thermal ALD of RuAl on Al/Ru-terminated RuAl(110) from RuCp2, then Al(CH3CH(CH2)CH3)3, doses: 10 Pa for 2 s then 100 Pa for 10 s, with 5 s purges by a mean-field microkinetic model on RPBE//rev-vdW-DF2 (worse than guessing on published processes) (remark: this model missed its lab check; the model has no sink for the precursor's carbon, so any that stays limits growth; no growth of RuAl, with solid C favoured; that may be false, as this functional puts deposition too far uphill; not yet steady) => net areal density of Al atoms added per cycle at 200 °C 0.0080 atoms/nm², net areal density of Ru atoms added per cycle at 200 °C 0.00 atoms/nm²
thermal ALD of NiAl on Al-terminated NiAl(100) from Ni(EtCp)2, then Al(CH3)3, doses: 10 Pa for 2 s then 100 Pa for 10 s, with 5 s purges by a mean-field microkinetic model on r2SCAN+rVV10//rev-vdW-DF2 (worse than guessing on published processes) (remark: this model missed its lab check; the model has no sink for the precursor's carbon, so any that stays limits growth; saturation is unsure, as dense layers rebuild the surface; no growth of NiAl, with solid C favoured; that may be false, as this functional puts deposition too far uphill; the co-reactant alone keeps depositing its own metal) => net areal density of Al atoms added per cycle at 300 °C 0.77 atoms/nm², net areal density of Ni atoms added per cycle at 300 °C 0.00 atoms/nm²